DFT results

AlBNP (P3m1)
functional: PBE+D3
E_form: -0.83 eV/atom

Yb2SO (P4/mmm, #123)
functional: GGA-PBEsol
E_form: -2.58 eV/atom

Nb4WC5 (R-3m, #166)
functional: MACE-MPA-0 (machine-learned potential)
E_form: -0.40 eV/atom

PrYCr2O6 (Imm2, #44)
functional: PBE+U
E_form: -3.14 eV/atom

SiC (Pmma, #51)
functional: LAK
remark: doubtful: it includes the strain energy of another functional's geometry
E_form: 0.62 eV/atom
observed: SiC (phase not stated): formation enthalpy = -15 kcal/mol, or -0.325 eV/atom (298 K)

TeSe (P6_3mc, #186)
functional: revPBE+D3(BJ)
remark: doubtful: it relaxed to a cell whose proportions differ from the given one's by over 8%
E_form: 0.51 eV/atom

Ag2BC2 (I4/mmm, #139)
functional: SevenNet-l3i5 (machine-learned potential)
E_form: 1.16 eV/atom

Pt2AlCu9 (P4/mmm, #123)
functional: PW91
E_form: -0.16 eV/atom

Mg2CdZnO4 (P4/mmm, #123)
functional: PW91
E_form: -1.98 eV/atom

Zn3Pb5O8 (P4mm)
functional: r²SCAN+rVV10
remark: doubtful: it includes the strain energy of another functional's geometry
E_form: -1.24 eV/atom

Rb2CuCoF6 (C2/m, #12)
functional: PBE+U
E_form: -2.48 eV/atom

TaWMoP3 (Cm, #8)
functional: GGA-PBEsol
E_form: -0.74 eV/atom